{"compound": "4H-SiC", "space_group": "P6₃mc", "system": "Fe(C), 4H, C k site, neutral charge state, off-site Fe (interstitial–vacancy-like)", "method": "HSE", "remark": "from a small supercell, whose images affect the defect strongly", "on-site force constant of Fe (softest direction) [eV/Å²]": 13.9, "on-site force constant of Fe (intermediate direction) [eV/Å²]": 28.6, "on-site force constant of Fe (stiffest direction) [eV/Å²]": 28.7}